Simulation summary

Calculations on BaSrRh2Si2 (No. 99) with r²SCAN+rVV10 yield a volume of 26 Å³/atom.